DFT results

* YCsP2O7 (P21/c, monoclinic): r2SCAN highest longitudinal-optic (LO) polar mode frequency 1228 cm^-1
* ordered Ba0.2Sr0.8Te (I4/mmm, tetragonal): r2SCAN and r2SCAN+rVV10 highest longitudinal-optic (LO) polar mode frequency 166 cm^-1